Calculations on TlHo2As3O12 (space group #88) with r2SCAN+rVV10 (remark: 4f levels left out) yield a computed band gap of 2.37 eV.